First-principles data

When interstitial Si in 3C-SiC [F-43m] (3C polytype, charge +3, Td symmetry, atom: the defect's Si, with 4 C and 6 Si as neighbours) is calculated with r²SCAN (remark: a nearby empty level may soften the modes too much), the Einstein frequency along the stiffest axis (all other atoms fixed) is 552 1/cm, the middle principal Einstein frequency of the atom with the rest of the lattice held fixed is 535 1/cm and the ν̃_E (softest axis, all other atoms fixed) is 498 1/cm. We ran r²SCAN on a pair made of a vacant boron site and carbon replacing boron in zinc-blende BN (charge -1, Cs symmetry, atom: the defect's C, with 4 N as neighbours) and found that its Einstein frequency along the stiffest axis (all other atoms fixed) is 1034 1/cm, its middle principal Einstein frequency of the atom with the rest of the lattice held fixed is 922 1/cm and its ν̃_E (softest axis, all other atoms fixed) is 823 1/cm.